Computed values

Formula & Space group & Case & Method & Result \\
\hline
In5 N1 P2 Sb2 & R3m, no. 160 & - & r2SCAN & density of states within about 0.2 eV of the Fermi level 0.092 states/eV per atom \\
MnP-type IrSi & Pnma & - & PBEsol & density of states within about 0.2 eV of the Fermi level 0.425 states/eV per atom \\
Sc4Ru3Si & - & (110) film, about 9 Å thick (on the ordered crystal's own axes) & LDA & density of states within about 0.2 eV of the Fermi level 0.817 states/eV per atom \\
Fe4 Ni1 Pt1 & Pmmm, no. 47 & (110) face, 8.3 Å film & HSE06 & density of states within about 0.2 eV of the Fermi level 0.354 states/eV per atom; spin polarisation near the Fermi level -50.39 %; largest spin moment on one atom 3.387 μB \\
Au1 Sb2 Sn1 & Cmmm, no. 65 & - & r2SCAN & density of states within about 0.2 eV of the Fermi level 0.435 states/eV per atom; mean Fermi velocity 9.659 10⁵ m/s \\
Ir1 Te5 & C2/m, no. 12 & (010) face, 8.1 Å film & r2SCAN & density of states within about 0.2 eV of the Fermi level 0.576 states/eV per atom \\
Co7Ge3 & C2/m & (100) surface, 12.0 Å film & PBEsol & density of states within about 0.2 eV of the Fermi level 1.017 states/eV per atom; spin polarisation near the Fermi level -41.83 %; largest spin moment on one atom 1.553 μB \\
P2 Rh1 Ru1 Sr1 & I4̄m2, no. 119 & - & vdW-DF3-opt2 & density of states within about 0.2 eV of the Fermi level 0.349 states/eV per atom \\